DFT results

MS0 gives MgTi2N [C2/m] a formation enthalpy of -0.9 eV per atom.